We ran HISS on a (0001)-oriented hexagonal InPd3 surface (space group P6_3/mmc, hexagonal) (film 15.9 angstroms in thickness) (remark: doubtful: it includes the strain energy of another functional's geometry) and found that its surface energy per unit area is 1.23 J m-2. When a (001)-oriented monoclinic Sr2O5I surface (space group C2, monoclinic) (film 11.3 angstroms in thickness) is calculated with vdW-DF2 (remark: doubtful: it includes the strain energy of another functional's geometry), the surface energy per unit area is 0.61 J m-2. When cubic CoAgRb2Cl6 (space group Fm-3m, cubic) is calculated with DD-r2SCANH, the computed largest energy gap near the Fermi level is 3.176 eV and the computed HOMO-LUMO gap is 3.176 eV. When gallium-site aluminum (AlGa) (site 3 of 4) in orthorhombic ordered GaTe0.25Se0.75 (space group Pmn2_1, orthorhombic) (substitution level 1/16) is calculated with DFT (LDA) (remark: doubtful: it includes the strain energy of another functional's geometry), the substitution energy E_sub is -0.31 eV. When a neutral Ta interstitial in TiTa3O6 (space group R-3) (40-atom cell, from the pure elements) is calculated with DFT (r2SCAN), the energy of formation is 3.44 eV. When monoclinic Cu3Sc3Se4S2 (space group Cm, monoclinic) is calculated with MACE-MPA-0 (machine-learned potential), the bulk modulus B is 70 GPa. When gallium-site tin (SnGa) in tetragonal ordered Zr2Ga0.5Al0.5 (space group P4/mcc, tetragonal) (substitution level 1/4) is calculated with DFT (PBEsol), the electronic DOS in a window of about ±0.4 eV centered on the Fermi energy is 1.067 states/eV per atom. When a neutral Cu-on-Pd antisite (site 1 of 7) in Pd14CuBi (space group Amm2) (32-atom cell, from the pure elements) is calculated with r2SCAN+SOC, the energy of formation is -0.19 eV. We ran DFT (r2SCAN) on a (001)-oriented slab of Sc2Ti2CBi2 (film thickness ~15 Å, plane indexed on the ordered lattice) and found that its computed VBM–CBM gap is 0.00 eV. We ran B3LYP on aluminum-site magnesium (MgAl) (6-fold site) in theta-Al2O3 (substitution level 1/12) (remark: doubtful: the moment doesn't fit the electron count, so bands are partly filled on this k-mesh) and found that its computed largest energy gap near the Fermi level is 6.015 eV, its computed HOMO-LUMO gap is 0.000 eV, its net spin magnetisation per cell is 0.750 μ_B and its highest spin moment of any atom is 0.140 μ_B. As measured, undoped Al2O3 (θ, C2/m) has a band gap of 7.4 eV. We ran DFT (PBEsol) on a (11-20)-oriented δ-Ni2Al3 surface (film 6.0 angstroms in thickness) (remark: doubtful) and found that its electronic DOS in a window of about ±0.2 eV centered on the Fermi energy is 0.517 states/eV per atom. When Zr5N5O2 (space group C2/m) is calculated with HISS, the electronic DOS in a window of about ±0.4 eV centered on the Fermi energy is 0.075 states/eV per atom. We ran DFT (r2SCAN) on Ti6Cu4InPb5 (space group Amm2) and found that its average distance between Pb and its 12 nearest neighbours is 3.046 Å. We ran DFT (PBEsol) on a (10-10)-oriented hexagonal FeB2 surface (space group P6_3/mmc, hexagonal) (film 4.8 angstroms in thickness) and found that its surface energy per unit area is 2.71 J m-2. When a neutral aluminum-on-gold antisite (AlAu) in cubic AlAuHf (space group F-43m, cubic) (48-atom supercell, referenced to the pure elements) is calculated with DFT (PBEsol), the energy of formation is 2.78 eV. We ran MS0 on neutral interstitial nitrogen (N_{i}) in monoclinic Zr2Hf3CN4 (space group C2/m, monoclinic) (30-atom supercell, referenced to the pure elements) (remark: doubtful: it includes the strain energy of another functional's geometry) and found that its energy of formation is 3.26 eV.